Calculated properties

Within r2SCAN, Ag₂SiTe₃ (Imm2) ([100] axis strained uniaxially by +1.5%) is found to have a maximum distance from Te to its first-shell neighbors of 2.801 angstrom. MoReS2Te2 (Imm2) (+1.6% biaxial strain in the (001) plane) was studied in r2SCAN, where its maximum distance from Te to its first-shell neighbors equals 2.914 angstrom and its out-of-plane strain ε⊥ for the (001) orientation equals -1.986 %. Within HSE06, Sc₂Se₂Te (Immm) is found to have a maximum distance from Te to its first-shell neighbors of 2.904 angstrom. Within r2SCAN, Zn₃Hg₂S₄Te (Imm2) is found to have a maximum distance from Te to its first-shell neighbors of 2.785 angstrom. Within r2SCAN+D3(BJ), C₂N₂Te₃ (Pnma) (under biaxial strain of +3.6% in the (100) plane) is found to have a maximum distance from Te to its first-shell neighbors of 2.736 angstrom and an out-of-plane strain ε⊥ for the (100) orientation of -2.687 %. Within r2SCAN, Hg₈SeTe₇ (Pmm2) (under biaxial strain of -1.2% in the (001) plane) is found to have a maximum distance from Te to its first-shell neighbors of 2.853 angstrom and an out-of-plane strain ε⊥ for the (001) orientation of 1.689 %. Within HSE06, Pb₂Mg₆Se₄Te₃S (Fmm2) (under biaxial strain of -1% in the (001) plane) is found to have a maximum distance from Te to its first-shell neighbors of 3.059 angstrom and an out-of-plane strain ε⊥ for the (001) orientation of 1.316 %. Within HSE06, RhSnTe (rhodium tin telluride) (P2₁/c) (under biaxial strain of +1.5% in the (010) plane) is found to have a maximum distance from Te to its first-shell neighbors of 2.951 angstrom and an out-of-plane strain ε⊥ for the (010) orientation of -0.750 %. Ge₂SnTe₄ (C2/m) (under biaxial strain of -2.4% in the (001) plane) was studied in r2SCAN, where its maximum distance from Te to its first-shell neighbors equals 3.110 angstrom and its out-of-plane strain ε⊥ for the (001) orientation equals 2.671 %. Within HSE06, Cu₃AgGa₂Al₂Te₈ (C2) (under biaxial strain of -0.8% in the (001) plane) is found to have a maximum distance from Te to its first-shell neighbors of 2.741 angstrom and an out-of-plane strain ε⊥ for the (001) orientation of 0.719 %. Within HSE06+D3, beta-TeO2 (Pbca) (-1.5% biaxial strain in the (001) plane) is found to have a maximum distance from Te to its first-shell neighbors of 2.124 angstrom and an out-of-plane strain ε⊥ for the (001) orientation of 1.294 %. Pb₄CdS₂Te₃ (Cm) (under 2 GPa) was studied in r2SCAN, where its maximum distance from Te to its first-shell neighbors equals 3.749 angstrom and its ΔV/V0 equals -4.821 %.